Computed values

Q: What does r2SCAN on r2SCAN+rVV10 geometries give for a surface Al atom (bonded to 5 O, and to F of the adsorbate; 2.0 Å below the adsorbate-free surface's top heavy atom) beside intact adsorbed SiMe3F on am-Al2O3 with a surface OH concentration of 7.2 per nm² (surface coverage 0.90 nm⁻²) (remark: one small patch, and a learned potential made the glass; the surface is metastable, as it has a lower form)?
A: The atoms-in-molecules (AIM) charge on Al in the ground state is 2.53 e and the Bader charge on Al in the core-hole state, including the charge of the hole is 2.99 e.

Q: What does r2SCAN+rVV10 give for the reaction BuSH → SBu* + H* (by S-H scission, opening one of the surface's Si-O bonds; BuSH = butanethiol) on F-terminated amorphous SiO2 (4.1 F nm⁻²) (supercell area of 1.45 nm²) (remark: one patch of a glass that a learned potential made; the slab has a lower form)?
A: The d_H-O (new bond, product state) is 0.96 angstrom and the d_S-Si (new bond, product state) is 2.09 angstrom.

Q: What does B3LYP-D4/C-PCM give for the first intermediate in the aqueous cleavage of the Si-N bond of Si(NHSiH3)(NH2)2-NHSiH3 (a cluster model of silicon nitride) by water (3 further explicit waters, in pure water, associative path; at this point: adduct)?
A: The internuclear distance of the scissile Si–N bond to the leaving group is 1.761 angstrom, the d(Si–O) of the new bond is 1.727 angstrom and the bond angle between the newly attached and departing groups is 91 degrees.

Q: What does RPBE//rev-vdW-DF2 give for Rh(acac)(CO)2 adsorbed on Rh(111) precovered with 3.8 NH per nm² (1.57 nm² cell, acac: acetylacetonate) (remark: the same calculation in rev-vdW-DF2 missed its lab check on clean surfaces)?
A: The adsorption energy E_ads (negative = bound) is -0.24 eV and the change in adsorption energy relative to the clean surface (positive = weaker binding) is 0.43 eV.

Task: estimate the r2SCAN meta-GGA result for vacancy-mediated migration of Cu in NTa in P-6m2 (substituting for Ta, as a complex with a vacant Ta site).
Answer: Bader charge on Cu in the most stable configuration 0.52 e, magnetic moment of Cu in the lowest-energy state 0.0 μB, relaxation volume in the lowest-energy state -6.0 Å³, d_min(Cu-N) in the lowest-energy configuration 2.28 angstrom and d_min(Cu-Ta) in the lowest-energy configuration 2.77 angstrom

Q: What does DFT (PBEsol) give for antimony substituting for silicon at the B20 CoSi(001)–O-terminated α-quartz SiO2(0001) coincidence interface (1 solute per 1.54 nm², 8:7 surface unit cell match, twist angle 0°, SiO2 strain 2.9% and 1.8%) (remark: not checked against measurements; an idealized interface, with no sites tried inside the SiO2; the partner has distorted; the host has moments that may be an artifact; the interface was relaxed in a higher electronic state)?
A: The segregation energy at the most stable site, relative to a substitutional site in bulk CoSi (negative = favorable segregation) is -1.76 eV.

Q: What does PBEsol on r2SCAN geometries give for an interstitial metal atom, Co, in a-SiN:H with hydrogen concentration of 20 at.% (charge state +1, EF at midgap, averaged over the lowest-energy site of each cell) (remark: not checked against measurements; the glass is a bond-switching model; the glass settled further in some cells)?
A: The solution energy with respect to elemental bulk Co is 2.17 eV and the E_sol vs. isolated Co atom is -3.65 eV.

Q: What does HSE06 on r2SCAN geometries give for an In atom (neighbours O at 2.03, 2.07, 2.16, 2.19 and 2.21 Å; nearest metal Ga at 2.96 Å; 2.46 Å from the defect) at an O vacancy (charge +1; the missing O was bonded to 4 In; nearest metals In at 2.1 Å, In at 2.2 Å, In at 2.4 Å, In at 2.5 Å and Ga at 3.4 Å) in a-InGaO (In:Ga = 2:1) (remark: a learned potential made the glass; it may ionize in a larger cell; this form is never the stable one in HSE06)?
A: The spin-up minus spin-down s-electron count in the atomic PAW sphere is 0.009 electrons, the p-projected spin density integrated over the atomic PAW sphere is 0.004 electrons and the spin-up minus spin-down d occupation in the atom's PAW sphere is 0.001 electrons.

Task: estimate the rev-vdW-DF2 result for the decomposition of surface-bound BH2Cl to surface-bound BHCl and hydrogen adatom on Mo(111) (remark: this method missed its lab check; the barrier may be far too high, as the path may not begin at the reactant's lowest pose; a reactant or product has no intact minimum; further bonds break past the saddle).
Answer: barrier height from the adsorbed reactant to the transition state 0.41 eV and apparent activation barrier, referenced to the gas-phase reactant -2.15 eV

Q: What does r2SCAN+rVV10 give for one CH4 molecule in organosilicate glass (SiCOH) with one methyl group to three Si (modelled as Si30C10O55H30) (at one cell's lowest site, centred 3.07 Å from the nearest atom of the undisturbed glass, closest contact H to H 2.87 Å, at rest) (remark: the glass is a bond-switching model)?
A: The atoms-in-molecules (AIM) net molecular charge is 0.00 e, the largest bond distance within the molecule is 1.093 angstrom, the maximum host-atom displacement is 0.06 angstrom and the deformation energy of the glass is 0.00 eV.

Q: What does B2GP-PLYP-D3(BJ)//ωB97X-D3(BJ) give for the gas-phase dissociation SiMe2(OEt)2 → SiMe2(OEt) + OEt (remark: not checked against measurements; a structure keeps a stray imaginary mode)?
A: The bond dissociation energy at 0 K is 5.16 eV.

Q: What does r2SCAN+rVV10 on rescaled PBEsol geometries give for AlRu (430) in Pm-3m (unreconstructed, vicinal to (110), second most stable step-edge termination (PBEsol, mid-range chemical potentials), lowest-coordinated atom 8-fold Ru, deficit of 0.5 Al atoms per period relative to bulk plus terraces) (remark: not checked against measurements; run without spin, though a magnetic state lies lower)?
A: The specific surface energy (chemical potentials midway between the pure elements' limits) is 3.2 J/m2.

Q: What does B2GP-PLYP-D3(BJ)//ωB97X-D3(BJ) give for the gas-phase dissociative ionization e⁻ + Htriaz → triaz + H⁺ + 2 e⁻ (parent molecule: 1,3-diisopropyltriazene, triaz: the neutral radical of the 1,3-diisopropyltriazenido ligand) (remark: this method's mean absolute error is over its lab check's limit)?
A: The thermodynamic energy threshold E_thr at 0 K is 17.53 eV.

Task: estimate the a collision-limit estimate on ωB97M(2)//PBE0-D3(BJ) result for the gas-phase reaction InMe2(NHMe) → InMe2 + NHMe (remark: not checked against measurements).
Answer: log10 of an upper bound on the high-pressure rate constant in s⁻¹ at 200 °C -13.6, log10 of an upper bound on the high-pressure rate constant in s⁻¹ at 300 °C -7.9 and log10 of an upper bound on the high-pressure rate constant in s⁻¹ at 400 °C -3.9

Task: estimate the PBE0-D3(BJ)/SMD//B3LYP-D4 with 12 explicit outer waters result for the aqueous equilibrium [InF(H2O)5]²⁺ ⇌ [InF(OH)(H2O)4]⁺ + H⁺ (remark: the same calculation in ωB97M-V/SMD missed its lab check; the method's mean absolute error on like measurements is 2.2 log units).
Answer: ionisation constant pKa at 25 °C 3.2

Task: estimate the r2SCAN+rVV10 result for atomic Cl adsorbed on Si(100)-(2×1), with one Br on each dimer atom (coverage 0.85 per nm²).
Answer: net Bader charge of the adsorbate -0.75 e, vacuum energy level shift on adsorption 0.11 eV and modulus of the adsorbate's Hirshfeld-projected spin magnetic moment 0.06 μB

Q: What does HSE06//r2SCAN+rVV10 give for the removal of one surface atom as H2O(g) on rearranged form of amorphous InGaZnO4 with OH, after adsorbing 3.4 HCl per nm² (1.16 nm² cell) (remark: not checked against measurements; a rebuilt layer, which a real surface needn't reach; an upper bound; one patch of a glass that a learned potential made)?
A: The ΔE_removal at the most favorable site found, with any ligands drawn from the surface is 0.87 eV.

Task: estimate the optB88-vdW//rev-vdW-DF2 result for the reaction SiHN(C(CH3)(NCH(CH3)2))(CH(CH3)2)* → iPr-amd* + SiH* on Ni/Si-terminated NiSi(010) (axes b < a < c) (iPr-amd: N,N'-diisopropylacetamidinate) (remark: the same calculation in rev-vdW-DF2 missed its lab check).
Answer: barrier height from the adsorbed reactant to the transition state 0.23 eV

Task: estimate the ωB97X-D3(BJ) result for the reactant complex of the gas-phase protolysis MoH2Cp2 + CH3OH → MoH(CH3O)Cp2 + H2 (singlet state).
Answer: Mo–H separation for the bond that undergoes scission in the reaction 1.68 angstrom, Mayer bond order of the Mo–H bond broken in the reaction 0.83, H–O separation for the bond that undergoes scission in the reaction 0.97 angstrom, Mayer bond order of the H–O bond broken in the reaction 0.93, separation of the molybdenum and oxygen atoms between which the reaction forms a bond 3.66 angstrom and MBO(Mo–O) for the bond formed during the reaction 0.00

Q: What does optB88-vdW//r2SCAN+rVV10 give for the reaction MoF6 → MoF5* + F* at a full inhibitor layer of 3-hexyne (bound by hexyne → C6H9* + ½ H2; 3.4 per nm²) on clean W(110) (supercell area of 1.48 nm²) (remark: not checked against measurements; from a constrained structure, not a true saddle; its electronic state is in doubt; the adsorbed precursor is ionized, so this holds only at about one per cell)?
A: The surface reaction barrier starting from the adsorbed state is 0.63 eV.

Q: What does B2GP-PLYP-D3(BJ)//ωB97X-D3(BJ) give for the dissociation of NiCl(NH2) into Ni(NH2) and Cl in the gas phase (remark: not checked against measurements; spin-contaminated; an electronic state is unsure)?
A: The bond dissociation energy at 0 K is 4.66 eV.

Task: estimate the ωB97X-D3(BJ) result for an intermediate of the gas-phase oxidative addition Ru(dmbd)(CO)2 + HCl → RuH(dmbd)Cl(CO)2 (singlet, with both the old and the new bonds; dmbd: 2,3-dimethylbutadiene).
Answer: relative entropy at 298 K and 1 bar (vs. separated reactants) -140.7 J/(mol K) and sum of Hirshfeld charges on the atoms of the first reactant -0.02 e

Task: estimate the HSE06 on r2SCAN geometries result for an O atom (neighbours Zn at 1.95 Å (which has 4 O), Zn at 1.97 Å (4 O), In at 2.19 Å (6 O), In at 2.30 Å (6 O); 2.44 Å from the defect) at interstitial H (charge 0; as H on metal; nearest metals Zn at 1.7 Å, In at 2.4 Å, Zn at 2.8 Å, In at 2.9 Å and Zn at 3.1 Å) in amorphous In-Zn oxide (In:Zn = 1:2) (remark: a learned potential made the glass; the structure isn't a minimum in HSE06; this form is never the stable one in HSE06).
Answer: isotropic hyperfine interaction constant of the ¹⁷O nucleus -31.8 MHz, ¹⁷O hyperfine tensor eigenvalue closest to zero -1.2 MHz, ¹⁷O HFC tensor principal value of intermediate magnitude -1.7 MHz and oxygen-17 principal hyperfine parameter A of largest magnitude -92.4 MHz

Q: What does HSE06 hybrid DFT give for F replacing one Se atom in isolated 1L pentagonal PdSe2 (remark: such sites, shapes and spins missed their lab check)?
A: The total magnetic moment (spin only) in charge state -1 is 0.0 μB, the nearest-neighbour F–Pd distance in charge state -1 is 2.10 angstrom and the Bader net charge on fluorine in charge state -1 is -0.69 e.

Task: estimate the r2SCAN+rVV10 result for the reaction O-H* + WF6 → O-WF5* + HF (first ligand exchange) on hydroxylated monoclinic HfO2(001), with 7.6 bridging OH per nm² (simulation cell of area 1.06 nm²) (remark: this method missed its lab check on barriers; a barrierless path may exist; other bonds change too; the saddle may be that of another motion).
Answer: activation barrier (from an intermediate) 0.99 eV, ΔE‡ relative to separated reactants -0.69 eV and reverse barrier (from an intermediate) 1.01 eV

Q: What does HSE06 ΔSCF on r2SCAN geometries give for a Ga atom (with a share of the trapped electrons; neighbours O at 1.81, 1.88 and 1.89 Å; nearest metal In at 2.58 Å; 2.74 Å from the defect) at interstitial H (charge -1; as a hydroxyl; nearest metals Ga at 2.6 Å, Ga at 2.6 Å, Ga at 2.7 Å, Ga at 2.8 Å and Ga at 2.8 Å) in a-InGaO (In:Ga = 1:5) (remark: not checked against measurements; a learned potential made the glass; metals trap two of the electrons, and in HSE06 such forms are almost never as stable as charge +1; includes a lasting rearrangement of the glass; without the cell's charged background, about 0.2 eV higher per unit of positive charge)?
A: The XPS chemical shift ΔEb of the Ga 2p level relative to its mean in the defect-free film is -0.54 eV.

Q: What does r2SCAN-D4//ωB97X-D3(BJ) give for the gas-phase dissociation Hf(MeCp)(NMe2) → Hf(MeCp) + NMe2 (remark: not checked against measurements; a ground state's spin is unsure)?
A: The bond dissociation energy at 0 K is 3.75 eV.

Task: estimate the RPBE//rev-vdW-DF2 result for CH3CH(CH3)CH(CH3)CH3 on CsCl-structured RuSi(110), mixed Ru/Si termination (remark: the same calculation in rev-vdW-DF2 missed its lab check).
Answer: adsorption energy E_ads (negative = bound) 0.39 eV and E_f (vs. CH4(g), H2(g)) 4.46 eV

Task: estimate the r2SCAN meta-GGA result for SiGe (F-43m) with N on 3.12% of the Ge sites (7.3×10²⁰ cm⁻³) (ordered alloy, periodic array of neutral dopants, at the undoped r2SCAN lattice, site symmetry 3m, no spin-orbit coupling) (remark: not checked against measurements).
Answer: theoretical mean in-gap impurity-band position ⟨EIB⟩ − E_VBM (minority spin) 0.73 eV, theoretical low-energy edge of the spin-minority impurity band (IB) in the forbidden gap, measured from the VB top 0.29 eV, theoretical energy from the top of the valence band to the top of the minority-spin impurity band within the bandgap 0.91 eV, in-gap impurity band (IB) occupancy for minority spin 0.0 %, N-projected weight of the in-gap impurity band (minority spin) 10 % and weight of the minority-spin in-gap impurity band on the neighbors of N 30 %

Task: estimate the PBEsol + Boltzmann transport with electron-phonon scattering result for AgO in P4_2/mmc (remark: the same calculation in r2SCAN missed its lab check).
Answer: electron-phonon resistivity at 295 K along [100] 95.6 μΩ·cm, ρph along the c axis at 295 K 56.5 μΩ·cm, 295 K lattice-scattering resistivity ρph (harmonic mean over the three principal axes) 77.7 μΩ·cm and EMFP at 295 K (ρλ product / phonon-limited resistivity) 2.19 nm

Task: estimate the LC-ωPBE-D3(BJ)/SMD//B3LYP-D4 result for Ge–Si bond oxidation in GeH(GeH3)(SiH3)-SiH3 (SiGe cluster model) by aqueous H2O2 (extra explicit H2O: 3, etchant: 1 mol/L, reaction type: multistep oxidation) (remark: this method missed its lab check; ωB97M-V's barriers for Ge and SiGe are far above those from measured etch rates).
Answer: activation free energy at 25 °C (largest rise from the reactants or any earlier minimum) 164.2 kJ mol⁻¹ and decadic logarithm of the Eyring–Polanyi rate per bond in s⁻¹ at 25 °C with etchant at 1 mol dm⁻³ -16.0

Q: What does HSE06 hybrid DFT give for the wurtzite polymorph of Zn0.67Mg0.33O with Se substituting for 2.08 of every 100 anions (zero pressure, one Zn32Mg16O47Se SQS) (remark: not checked against measurements)?
A: The c-axis longitudinal acoustic velocity with piezoelectric stiffening is 6.75 km s⁻¹.